Formula & Symmetry & System & Method & Strain energy [meV/atom] & Average of the two in-plane principal stresses (tension taken as positive) [GPa] \\
\hline
Sc3Rh2Pt & P4/mmm & -1% biaxial strain in the (001) plane & PET-OMAD-S (machine-learned potential) & 0.879 & -0.885 \\